Simulation summary

[rVV10] Tl4Cu3AgS4 in I-42m: atomic volume = 22.2 Å³ per atom
[r²SCAN+rVV10] MoAlOCl4 in C2/m, No. 12: mean distance between the aluminum site and the 8 closest atoms = 2.962 Å
[r²SCAN+D3(BJ)] Pd5SnSe2 in I4/mmm, -3% biaxial strain in the (001) plane: lattice strain Δd/d0 of the (001) planes = 3.346 %
[rev-vdW-DF2] Ta4Pd3Pt3 in Cmmm: DOS within ~0.4 eV of EF = 0.678 states/eV per atom
[DFT-LDA] HfSnPt2Se8 in P2/m, No. 10, under uniaxial strain of -1.2% in the [100] direction: energy relative to the unstrained structure = 0.839 meV/atom, uniaxial stress σ (positive in tension) = -1.002 GPa
[hybrid DFT (HSE06)] CN in Pnnm: theoretical minimum vertical band gap = 6.126 eV
[hybrid DFT (HSE06)] RbCdP in P6_3/mmc, No. 194: theoretical minimum vertical band gap = 0.929 eV
[DFT (PBEsol)] TiCr3N4 in Pm-3m, No. 221 (remark: not the ground state): formation energy = -0.85 eV atom⁻¹
[AM05] NbAl in Cm, No. 8: theoretical energy gap = 0.00 eV
[optB88-vdW] PbSn3Te4 in Cmmm, No. 65: formation energy = -0.34 eV atom⁻¹
[PET-OMAD-S+D3(BJ) (machine-learned potential)] ordered ZnSe0.8Te0.2 in I-4m2, No. 119, (100) in-plane biaxial strain of -2%: atomic volume = 22.2 Å³ per atom
[r²SCAN+D3(BJ)] Al2S2IBr in Cm, No. 8: lowest zone-center optical phonon frequency (negative if imaginary) = 38.84 cm^-1